Crystal & Space group & Theory & Result \\
\hline
BaPb2SrO4 & Cmmm & MACE-MPA-0 (machine-learned potential) & isotropic shear modulus μ (Hill approximation) 37.23 GPa; Hill-averaged Young's modulus 96.77 GPa; highest Γ-point phonon frequency of the simulation cell 374.7 cm⁻¹; Poisson's ratio (Voigt–Reuss–Hill average) 0.300; isotropic aggregate VP 4.110 km/s; vt (polycrystal) 2.199 km/s \\
InGaSb2 & Pmc21 & PET-MAD-S 1.6 (machine-learned potential) & isotropic shear modulus μ (Hill approximation) 24.02 GPa; Hill-averaged Young's modulus 61.11 GPa; Poisson's ratio (Voigt–Reuss–Hill average) 0.272; Vickers hardness (empirical model) 3.627 GPa; isotropic aggregate VP 3.710 km/s; vt (polycrystal) 2.076 km/s \\